When a Ga atom (bonded to 5 O; to 4 O without the defect; 2.34 Å from the defect) at an O vacancy holding one H (charge +1; as H on metal; the missing O was bonded to 1 In, 2 Ga and 1 Zn; nearest metals Ga at 1.8 Å, Zn at 2.1 Å, In at 2.3 Å, Ga at 2.3 Å and Ga at 3.4 Å) in a-InGaZnO₄ is calculated with DFT-r2SCAN (remark: not checked against measurements; a learned potential made the glass; without the cell's charged background, about 0.2 eV higher per unit of positive charge; with the core hole its sign may differ), the initial-state Ga 1s binding-energy shift (relative to its element's mean in the defect-free film) is 0.56 eV and the initial-state Ga 1s binding-energy shift (relative to the same atom without the defect) is 0.18 eV.